Task: estimate the DFT (r2SCAN) result for Hf<sub>3</sub>ZrC<sub>2</sub>N<sub>2</sub> (Cmmm, No. 65).
Answer: unit cell dimension a 6.509 Å, unit-cell parameter b 9.196 Å, unit-cell parameter c 3.250 Å, theoretical density 11.59 g/cc and ⟨d<sub>NN</sub>⟩ 2.289 Å

Q: What does N12 give for NaBaSF (P4/nmm, No. 129) (remark: doubtful)?
A: The directionally averaged hole effective mass (harmonic mean) is 1.252 mₑ.

Task: estimate the rigid-ion Morse (force field) result for ordered Sn<sub>0.75</sub>Ge<sub>0.25</sub>O<sub>2</sub> (P-4m2, No. 115) (ε<sub>biax</sub> = +2% in the (110) plane, all other strains zero).
Answer: E(ε) − E(0) 11.64 meV per atom and ⟨σ<sub>∥</sub>⟩ (tension positive) 7.168 GPa

Task: estimate the DFT (PBEsol) result for In<sub>5</sub>Al<sub>3</sub>P<sub>5</sub>As<sub>3</sub> (P3m1, No. 156).
Answer: volume per atom 24 Å³ per atom

Task: estimate the DFT (r2SCAN) result for TiAg<sub>2</sub>Sb (P4/mmm, No. 123) (cell parameters taken from TiCu<sub>2</sub>Sb).
Answer: ⟨d<sub>NN</sub>⟩ 2.760 Å and average distance from the Ag site to its 12 nearest neighbors 2.788 Å

Task: estimate the DFT (PBEsol) result for Al<sub>6</sub>N<sub>2</sub>P<sub>2</sub>SbAs (P1, No. 1).
Answer: frequency of the lowest Γ-point optical mode (negative values denote imaginary frequencies) 79.39 cm⁻¹

Task: estimate the hybrid DFT (HSE06) result for B20 NiSi (-2% biaxial strain parallel to (001)).
Answer: frequency of the lowest Γ-point optical mode (negative values denote imaginary frequencies) 82.21 cm⁻¹

Q: What does DFT (PBEsol) give for HfTi2Ga3 (P-3m1)?
A: The theoretical E<sub>gap</sub> is 0.0 eV.